Computed values

With ωB97M-V/SMD//B3LYP-D4, we obtain for ethylenediamine-promoted Si–O bond hydrolysis of the SiO2 cluster model Si(OSiH3)2F-OSiH3 in water (3 further explicit waters, etchant at 1 mol/L, associative path) (remark: this method missed its lab check) a gas-phase electronic contribution to the activation free energy at 25 °C of 83.2 kJ/mol, a continuum solvation contribution to ΔG‡ at 25 °C of -38.9 kJ/mol, a zero-point correction to the Gibbs free energy barrier at 25 °C of -3.7 kJ/mol, a thermal enthalpy contribution to ΔG‡ at 25 °C of -1.9 kJ/mol and a -TΔS term in the Gibbs free energy barrier at 25 °C of 3.5 kJ/mol.
Calculations on bis(tert-butylimido)bis(dimethylamido)molybdenum adsorbed on AlN(0001) with three NH2 and one NH3 per four surface Al atoms (1.00 nm² cell) with rev-vdW-DF2//r2SCAN+rVV10 (remark: not checked against measurements; crowded by its periodic images; the polar slab has an unscreened field) yield a ΔE_ads for the molecularly adsorbed state (negative = stable) of -0.86 eV.
Calculations on Ni_{Si} in zinc-blende Si0.5Ge0.5 in F-43m (an ordered alloy, net spin 1 μB at charge +1 and 2 μB at charge 0) with HSE (remark: the same atoms are lower as another defect; the spin is unsure; from an extrapolated curve; such barriers missed their lab check, and real ones can be far lower) yield a classical hole capture barrier at charge 0 from the configuration coordinate diagram of 0.00 eV and an E_b (Marcus), hole capture, q = 0 of 0.00 eV.
Calculations on HfI4 adsorbed on a full inhibitor layer of pyridine (bound by pyridine → C5H4N* + ½ H2; 4.7 per nm²) on bare copper(111) (1.48 nm² cell) with transition-state theory on optB88-vdW//r2SCAN+rVV10 (remark: not checked against measurements; with estimated vibrations) yield an activation energy for molecular desorption from the Arrhenius equation at 250 °C of 0.65 eV, a lg(k_des/s⁻¹), molecular desorption, T = 150 °C of 10.0, a lg(k_des/s⁻¹), molecular desorption, T = 250 °C of 11.5 and a lg(k_des/s⁻¹), molecular desorption, T = 350 °C of 12.5.
With RPBE//rev-vdW-DF2, we obtain for SiCl4 adsorbed on Si-terminated MnP-type RhSi(011) (axes b < a < c) (remark: the same calculation in rev-vdW-DF2 missed its lab check) an adsorption energy E_ads (negative = bound) of 0.28 eV and a ΔE_f (vs. HCl(g), SiH4(g), H2(g)) of -2.47 eV.
Calculations on the gas-phase dissociative ionization e⁻ + Ir(hfac) → Ir⁺ + hfac + 2 e⁻ (hfac: hexafluoroacetylacetonato) with PBE0-D3(BJ)//ωB97X-D3(BJ) (remark: not checked against measurements; includes a large, rough spin-orbit shift; a ground state's spin is unsure) yield a thermochemical reaction threshold ΔE(0 K) of 12.30 eV.
With LAK on r2SCAN geometries, we obtain for an O atom (bonded to 1 Ga and 2 Zn; 3.35 Å from the defect) at interstitial H (charge -1; as a hydroxyl; nearest metals Zn at 2.3 Å, Zn at 2.4 Å, Ga at 2.5 Å, Zn at 2.5 Å and Zn at 2.6 Å) in amorphous GaZnO_x (Ga/Zn = 1/5) (remark: such values missed their lab check; a learned potential made the glass; it may ionize in a larger cell; metals trap two of the electrons, and in HSE06 such forms are almost never as stable as charge +1; includes a lasting rearrangement of the glass; the sign means little, as η is near 1) a C_Q(¹⁷O) of -3.30 MHz.
With transition-state theory on optB88-vdW//r2SCAN+rVV10 (no better than guessing on published processes), we obtain for the initial uptake of HfCl4 after the inhibitor pyridine (100 Pa; a layer with a one-molecule gap in each cell wherever it stays) on bare Cu(111) versus amorphous HfO2 with 6.7 OH per nm² (precursor at 10 Pa) (remark: r2SCAN+rVV10 missed its lab check on sticking probabilities; first steps on ideal surfaces, not a film's selectivity; one patch of a glass that a learned potential made; the limits are for a further step that takes 1 s or no time; this approach missed its lab check on selectivity; uptake on Cu(111) is rough; uptake on HfO2 may be too high) a lower limit of log10 r_uptake(Cu(111)) − log10 r_uptake(HfO2) at 150 °C of -8.1, a lower limit of log10 r_uptake(Cu(111)) − log10 r_uptake(HfO2) at 250 °C of -9.6, a lower limit of log10 r_uptake(Cu(111)) − log10 r_uptake(HfO2) at 350 °C of -10.6, an upper bound on log10 of the uptake-rate ratio, Cu(111) to HfO2, at 150 °C of 0.0, an upper bound on log10 of the uptake-rate ratio, Cu(111) to HfO2, at 250 °C of 0.0 and an upper bound on log10 of the uptake-rate ratio, Cu(111) to HfO2, at 350 °C of 0.0.
With LAK on r2SCAN geometries, we obtain for an In atom (bonded to 5 O at 2.08 to 2.21 Å) in non-crystalline In–Ga–Zn oxide with [In]:[Ga]:[Zn] = 4:2:3 (defect-free, quenched sample 2) (remark: such values missed their lab check, which had only other elements; a learned potential made the glass) a ¹¹⁵In C_Q of 292 MHz.
With scalar-relativistic CCSD(T), we obtain for an isolated neutral K–Te atom pair (lowest electronic state found, relative to the separate atoms) (remark: not checked against measurements) an interaction energy ΔE_int at 0.25 Å of 10210.5 eV, an interaction energy ΔE_int at 0.3 Å of 6723.5 eV, an interaction energy ΔE_int at 0.35 Å of 4537.3 eV, an interaction energy ΔE_int at 0.4 Å of 3191.8 eV, an interaction energy ΔE_int at 0.45 Å of 2325.6 eV and an interaction energy ΔE_int at 0.5 Å of 1747.5 eV.
With HSE, we obtain for a regular As-As bond with added F near the interface of Al2O3 on As-terminated In0.5Ga0.5As(001) (1.2 Å into the In0.5Ga0.5As from interface 1, the upper As-terminated (001) face of In0.5Ga0.5As against Al2O3) (remark: one site in one model; the passivant doesn't stay bonded at the defect; this method missed its lab check) a Fermi-contact term A_iso for As-75, atom of highest spin density, q = 0 of 44.2 MHz.
With B2GP-PLYP-D3(BJ)//ωB97X-D3(BJ), we obtain for electron-impact dissociative attachment of C2HCl3 gas forming CHClCCl and Cl⁻ (parent molecule: trichloroethylene) (remark: not checked against measurements) a thermochemical reaction threshold ΔE(0 K) of 0.25 eV.
With r2SCAN + T-matrix and Boltzmann transport, we obtain for interstitial Mg in zinc-blende GaP in F-43m (charge +2, no free-carrier scattering) (remark: this method missed its lab check on dopants that give free carriers; the defect's scattering is probably a little low) a κ_L at 300 K with 1 × 10¹⁷ defects/cm³ of 104 W/(m·K), a lattice thermal conductivity at 300 K for a defect concentration of 1 × 10¹⁸ cm⁻³ of 103 W/(m·K), a κ_lat(300 K) at a defect concentration of 1×10¹⁹ cm⁻³ of 93.5 W/(m·K), a lattice contribution to the thermal conductivity at 300 K with 1 × 10²⁰ defects per cm³ of 59.4 W/(m·K) and a lattice thermal conductivity κ_L (300 K, 1e21 defects/cm³) of 26.6 W/(m·K).
Calculations on the gas-phase dissociative electron attachment e⁻ + IrF2 → IrF⁻ + F with B2GP-PLYP-D3(BJ)//ωB97X-D3(BJ) (remark: not checked against measurements) yield a thermochemical reaction threshold ΔE(0 K) of 3.07 eV.
Calculations on a Ga atom (bonded to 5 O; 3.70 Å from the defect) at an O vacancy (charge 0; the missing O was bonded to 1 In and 3 Zn; nearest metals In at 1.4 Å, Zn at 1.7 Å, Zn at 2.1 Å, Zn at 2.4 Å and Ga at 3.7 Å) in amorphous InGaZnO4 (cooled at 270 K/ps) with HSE06 on r2SCAN geometries (remark: such values missed their lab check; a learned potential made the glass) yield a C_Q(⁷¹Ga) of -21.3 MHz.
Calculations on (benzene)(1,3-cyclohexadiene)ruthenium adsorbed on Si(100)-(2×1):H with one H per dimer atom (1.18 nm² cell, gas at 10 Pa) with transition-state theory on optB88-vdW//r2SCAN+rVV10 (remark: not checked against measurements) yield a lg θ_eq for molecular adsorption at 250 °C, with no reactions considered of -7.0.
With GGA-PBEsol, we obtain for a 3-atom Ru cluster on bare bixbyite In2O3(111) (lowest form found, including any reaction with the surface) (remark: the same calculation in r2SCAN+rVV10 missed its lab check; it reacts with the surface, and a lower structure may well be missing) an E_b = [n E_adatom/slab − E_cluster/slab − (n − 1) E_slab]/n of 1.04 eV, a per-atom energy with the bulk metal as zero of 1.89 eV and an E_b = (E_slab + n E_atom − E_cluster/slab)/n of 5.88 eV.
Calculations on Ni_{Ga} in cubic gallium(III) arsenide (net spin 2 μB at charge -1 and 1 μB at charge -2) with HISS (remark: such barriers missed their lab check, and real ones can be far lower) yield a classical barrier for electron capture at charge state -1 (configuration-coordinate diagram) of 0.07 eV and a nonradiative electron capture barrier in the Marcus approximation, charge state -1 before capture of 0.05 eV.
With HSE06 on r2SCAN geometries, we obtain for a Ga atom (with a share of the trapped electrons; neighbours O at 1.84, 1.90 and 1.92 Å; nearest metal In at 2.67 Å; 1.55 Å from the defect) at an O vacancy holding one H (charge -1; as H on metal; the missing O was bonded to 2 In and 1 Ga; nearest metals Ga at 1.6 Å, In at 1.9 Å, In at 2.3 Å, In at 3.2 Å and Zn at 3.3 Å) in non-crystalline In–Ga–Zn oxide with [In]:[Ga]:[Zn] = 1:2:1 (remark: such values missed their lab check; a learned potential made the glass; metals trap two of the electrons, and in HSE06 such forms are almost never as stable as charge +1) a C_Q(⁷¹Ga) of 18.9 MHz and an EFG tensor asymmetry of 0.23.
With RPBE//rev-vdW-DF2, we obtain for the elementary step SiHI2* → SiHI* + I* on the Ni-terminated (100) surface of δ-Ni2Si (axes b < a < c) (remark: no saddle was found on the path; further bonds break past the saddle) a peak energy of the proposed reaction pathway with respect to the adsorbed reactant of 0.00 eV.
Calculations on a free-standing 1.17 nm thick (001) film of tetragonal MoSi2 (molybdenum disilicide) in I4/mmm (9 atomic layers, both faces Si-terminated and cut 1.29 Å above the next Mo layer, with 9.7 F atoms/nm² adsorbed in an ordered layer on the top face) with PBEsol on rescaled r2SCAN geometries (remark: not checked against measurements) yield a [E(slab + n F) − E(slab) − (n/2) E(F2)]/n without ZPE of -4.34 eV.
With transition-state theory on HSE06-D3(BJ)//r2SCAN+rVV10, we obtain for the reaction [C6H6N]* + HfCl4 → Cl* + [C6H6N]HfCl3 at a full inhibitor layer of aniline (bound by aniline + OH* → C6H6N* + H2O; 4.2 per nm²), less one molecule per cell, on amorphous HfO2 surface bearing 6.7 OH groups per nm² (1.19 nm² cell, gas at 10 Pa) (remark: not checked against measurements; from a constrained structure, not a true saddle; one patch of a glass that a learned potential made; the products lie above the transition state; with estimated vibrations) a log₁₀ of the net reaction rate per surface site (s⁻¹) at 150 °C, side reactions ignored of -0.3, a log₁₀ of the net reaction rate per surface site (s⁻¹) at 250 °C, side reactions ignored of -0.6 and a log₁₀ of the net reaction rate per surface site (s⁻¹) at 350 °C, side reactions ignored of -0.7.
Calculations on C-doped InP (F-43m, 6.25% of P sites substituted, 1.2×10²¹ cm⁻³) (periodic array of neutral dopants, at the undoped r2SCAN+rVV10 lattice, no spin-orbit coupling) with HSE06 on r2SCAN geometries (remark: this method missed its lab check) yield a computed ΔE_g on doping (host-like band edges) of -0.223 eV.
With rev-vdW-DF2//r2SCAN+rVV10, we obtain for the etch step *Ru + *F → RuF(g) (the Ru is an adatom, and takes F from the terrace) on Ru(0001) with 1.0 F per nm² on its terrace (1.01 nm² cell) (remark: not checked against measurements; its electronic state is in doubt; the open-shell product is less sure; the saddle may be that of another motion) an E_a,overall (largest rise from any state to a later one, incl. desorption) of 5.33 eV.